Calculated properties

Formula & Symmetry & Case & Method & Remark & Result & experiment \\
\hline
Au2BaSe4Si & I222 & (001) surface plane, 4.1-Å-thick slab & HSE06 & - & γ_surf 0.28 J/m² & - \\
monoclinic LaO4Ta & P2_1/c & Mo_Ta defect, 1 of 4 replaced & HSE06 & - & theoretical largest gap near EF 1.914 eV; theoretical occupied-unoccupied gap 1.881 eV; cell spin magnetic moment 1 μB; largest single-site spin moment (m_max) 0.817 μB & - \\
As2Bi3SbY6 & P-1 & Ca_Y defect (next to 3 As and 3 Bi), 1 of 18 replaced & PBEsol & - & density of electronic states g(E) within roughly 0.4 eV on either side of the Fermi level 0.226 states/eV per atom & - \\
La2AgSi2 & C2/m & - & PET-OMAD-S (machine-learned potential) & - & B0 67 GPa & - \\
Y4SbBi3 & P2/c & Se substituting for Bi (site 3 of 3), 1 in 12 & HSE06 & - & substitutional energy -1.69 eV & - \\
As2Ga3InP2 & Cm & - & PBEsol & - & cell volume per atom 22.6 Å^3/atom & - \\
Bi4Cl4S2SeTe & Cm & - & HSE06+D3 & - & cell volume per atom 30.5 Å^3/atom & - \\
Cr-Ni compound Cr3Ni & Pm-3n & Au_Ni defect, 1 of 8 replaced & MS0 & - & density of electronic states g(E) within roughly 0.4 eV on either side of the Fermi level 1.299 states/eV per atom & - \\
AsNaS2 & C2/c & - & HSE06 & - & a-axis lattice constant 7.902 Å; b 8.424 Å; c lattice constant 6.482 Å; mass density 2.945 g cm⁻³; average nearest-neighbor distance 2.405 Å; lattice parameter β (conventional cell) 122.1 degrees & AsNaS2 (monoclinic, P21/c): density = 2.86 g/cm³ (directly measured density) \\
hafnium selenide (HfSe3) & P2_1/m & Cr_Hf defect, 1 of 8 replaced & DD-RSH-CAM & - & cell spin magnetic moment 2 μB; largest single-site spin moment (m_max) 3.355 μB & - \\
copper zinc tin selenide (Cu2ZnSnSe4) & I-42m & Ca_Sn defect, 1 of 4 replaced & r2SCAN & - & a-axis lattice constant 5.688 Å; c lattice constant 11.56 Å; mean distance between the dopant and its 4 nearest neighbours 2.757 Å; volume change per atom 1.136 % & - \\
Te & P212121 & Sb substituting for Te (site 2 of 4), 1 in 32 & optPBE-vdW & doubtful: it includes the strain energy of another functional's geometry & substitutional energy 0.38 eV & - \\
Ga-Al compound GaAl5 & P-3m1 & neutral Ga_Al defect (site 1 of 3), simulation box of 24 atoms & optB86b-vdW & - & density of electronic states g(E) within roughly 0.4 eV on either side of the Fermi level 0.407 states/eV per atom & - \\
Y-Ag-Cu compound YAgCu & I4mm & Ca_Y defect, 1 of 9 replaced & PBEsol & - & substitutional energy 0.51 eV & - \\
Ti-Mn-Fe-Co compound TiMnFeCo & F-43m & (110) surface plane, 8.1-Å-thick slab & r2SCAN & doubtful & total magnetic moment per atom 1.42 μB per atom & - \\
Ca-Pt-Ga compound CaPt2Ga2 & P4/nmm & neutral Pt_Ca defect, 30-atom cell, chemical potentials of the pure elements & HSE06 & doubtful: it includes the strain energy of another functional's geometry & formation energy 2.55 eV & - \\
NiV2S4 & C2/m & (010) surface, 6.3 Å film & r2SCAN & - & average nearest-neighbor distance 2.218 Å; film thickness (nucleus to nucleus) 5.315 Å; shortest interatomic distance 2.148 Å & - \\
lanthanum tin oxide (La5Sn3O) & P6_3/mcm & P_O defect, 1 of 4 replaced & HSE06 & - & density of electronic states g(E) within roughly 0.4 eV on either side of the Fermi level 0.403 states/eV per atom & - \\
Ta2RuSi2 & C2/m & - & PBEsol & - & formation energy from the elements -0.60 eV atom⁻¹ & - \\
SnGe3Si10 & Cm & neutral Ge vacancy (site 1 of 3), 28-atom cell, from the pure elements & r2SCAN & doubtful: it includes the strain energy of another functional's geometry & formation energy 3.66 eV & - \\
AlHf4InPt4Sb2 & I-4 & - & N12 & - & formation energy from the elements -0.86 eV atom⁻¹ & - \\
Fe3C & R-3c & - & HSE06 & - & largest single-site spin moment (m_max) 2.553 μB & - \\
Br2HLa & P6_3/mmc & 2D form, 2 monolayers & r2SCAN+rVV10 & - & electron affinity 3.10 eV & - \\
Pt-Ni-Sn compound PtNi5Sn2 & I4/mmm & Pb_Sn defect, 1 of 8 replaced & PBEsol & - & density of electronic states g(E) within roughly 0.4 eV on either side of the Fermi level 0.750 states/eV per atom & - \\
scandium copper sulfide (Sc2CuS) & Cmcm & (110) surface plane, 10.5-Å-thick slab & PBEsol & - & electron work function 3.05 eV & - \\
Pt2Se4Te2V & C2/m & neutral Vac_Te defect, 27-atom cell, chemical potentials of the pure elements & HSE06+D3(BJ) & doubtful: it includes the strain energy of another functional's geometry & formation energy 2.64 eV & - \\
titanium tantalum germanide (Ti2TaGe6) & C222 & - & OFR2 & - & density of electronic states g(E) within roughly 0.4 eV on either side of the Fermi level 0.347 states/eV per atom & - \\
Nb-Sn compound Nb8Sn & I4/mmm & (100) surface plane, 9.8-Å-thick slab & MS-B86bl & - & density of electronic states g(E) within roughly 0.2 eV on either side of the Fermi level 1.183 states/eV per atom & - \\
Mg-Ga compound Mg2Ga5 & I4/mmm & neutral Ga_Mg defect, simulation box of 28 atoms & PBEsol & doubtful & density of electronic states g(E) within roughly 0.4 eV on either side of the Fermi level 0.284 states/eV per atom & - \\
Cl4I2Rb2Te & I4/m & - & AM05 & - & electron band mass 0.66 m₀ & - \\
AuAg2Sn & I-4m2 & - & HSE06 & - & density of electronic states g(E) within roughly 0.2 eV on either side of the Fermi level 0.185 states/eV per atom; average band velocity magnitude at EF 12.23 10⁵ m/s & - \\
sodium gallium arsenide (NaGaAs) & C2/m & (001) surface plane, 21.3-Å-thick slab & rVV10 & doubtful: it includes the strain energy of another functional's geometry & γ_surf 0.33 J/m² & - \\